Computed values

Task: estimate the r2SCAN+rVV10 result for O6 Pb1 Si2 (C2/c, monoclinic).
Answer: formation energy from the elements -2.31 eV/atom

Task: estimate the r2SCANh result for Ge7 Si1 (P-43m, cubic).
Answer: formation energy from the elements 0.00 eV/atom

Task: estimate the r2SCAN+U result for B2 Cr1 O6 V1 (R-3, rhombohedral).
Answer: formation energy from the elements -2.60 eV/atom

Task: estimate the DFT (r2SCAN) result for Ca8 Ge1 Mn1 (P4/nmm, tetragonal).
Answer: formation energy from the elements -0.18 eV/atom

Task: estimate the DFT (r2SCAN) result for C5 Ti2 V3 (R-3m, rhombohedral).
Answer: formation energy from the elements -0.72 eV/atom

Task: estimate the DFT (r2SCAN) result for CsMgH3 (P63/mmc).
Answer: formation energy from the elements -0.33 eV/atom

Q: What does DFT (r2SCAN) give for Fe4 Hf2 S2 Sb5 Sr2 Ta3 (I-4m2, tetragonal)?
A: The formation energy from the elements is -0.72 eV/atom.

Task: estimate the DFT (r2SCAN) result for O4 S1 V5 (P63/mmc, hexagonal).
Answer: formation energy from the elements -1.96 eV/atom